Formula; Space group; System; Functional; Remark; Result
intermetallic Ti6PdIn; Pm-3, cubic; neutral Pd monovacancy, calculated in a cell of 32 atoms; r2SCAN-L; -; DOS near EF (about ±0.4 eV) 1.333 states/eV per atom
magnesium mercury sulfide MgHgS2; Pna2_1, orthorhombic; (100) slab, 14.2 Å thick film; rSCAN; -; conduction band minimum below the vacuum level 4.35 eV
AlGa3S4Se2; Cm, monoclinic; -; r²SCAN; -; volume 24.8 Å³ per atom
intermetallic Pd6Pt2Zn3Cd; I4mm, tetragonal; -; r²SCAN; -; bulk modulus B 173 GPa
CoPt8; I4/mmm; (100) surface, 8.2 Å film; r²SCAN; -; E_surf 2.25 J/m^2
indium gallium aluminum antimonide InGaAl3Sb5; R3m, rhombohedral; (11-20) slab, 8.8 Å thick film; LDA; -; calculated lowest direct band-gap energy E_dir 1.068 eV
intermetallic CoNi4Cu; P4/mmm, tetragonal; (101) slab, 9.6 Å thick film; GGA-PBEsol; -; E_surf 2.56 J/m^2
Zn5S2SeTe2; Cm, monoclinic; -; r²SCAN; -; "cell parameter a 13.47 Å; unit-cell edge length b 4.063 Å; unit-cell edge length c 9.917 Å"
AcMnOTe2; C2/m, monoclinic; neutral H interstitial, calculated in a cell of 30 atoms; r²SCAN; not the ground state; "DOS near EF (about ±0.4 eV) 0.246 states/eV per atom; spin polarisation of the electronic states near the Fermi level 73.99 %; net μ_spin per cell 23.78 μ_B; maximum local spin moment 4.199 μ_B"
Hg3Te2Cl2; I2_13, cubic; As-on-Te substitution, 1 out of 8; r²SCAN; -; "cell parameter a 9.535 Å; avg. dopant–NN distance (3 neighbors) 2.526 Å; per-atom volume change ΔV/V0 1.402 %"
Mg2C3; C2/m; Si substituting for C (5-fold site), 1 in 36; DD-r2SCANH; -; "calculated widest DOS gap near the Fermi level EF 2.247 eV; calculated HOMO-LUMO gap 2.247 eV"
SrLaAu3; Cmcm; (001) surface, 6.9 Å film; r2SCAN+rVV10; doubtful: it includes the strain energy of another functional's geometry; E_surf 1.07 J/m^2
Eu2O2S; P-3m1, trigonal; (10-11) slab, 5.9 Å thick film; HISS; -; magnetic moment 2.40 μ_B/atom
intermetallic In5Al; Fmmm, orthorhombic; neutral Al on the In site (10-fold site), in the indium-rich limit, using a cell of 24 atoms; GGA-PBEsol; doubtful; E_form -0.29 eV
lithium uranium telluride Li2UTe3; C2/m, monoclinic; -; SOGGA; -; maximum local spin moment 2.119 μ_B
cesium tin mercury telluride Cs2SnHg2Te4; C2/m, monoclinic; (010) slab, 7.0 Å thick film; sX-LDA; -; calculated bandgap 1.36 eV